First-principles data

Task: estimate the r2SCAN+SOC result for a neutral vacancy on the Si sublattice in TaZr5Si4 (P4/m) (30 atoms per supercell, pure elements as reference) (remark: doubtful: it includes the strain energy of another functional's geometry).
Answer: formation energy 3.67 eV

Task: estimate the r2SCAN meta-GGA result for Ga substituting for Al (7-fold site) in SrCu2Al3 (Cmcm) (1 in 12).
Answer: DOS within ~0.4 eV of E_F 0.218 states/eV per atom

Q: What does DFT-LDA give for the (11-20) surface of Ag3Cu2 (R-3m) (11.1 Å film)?
A: The WF is 4.42 eV.

Task: estimate the r2SCAN+rVV10 result for In5FeLa (P4/mmm) (remark: not the ground state).
Answer: DOS within ~0.4 eV of E_F 0.527 states/eV per atom, spin polarization P close to the Fermi level -19.36 % and highest spin moment of any atom 2.500 Bohr magnetons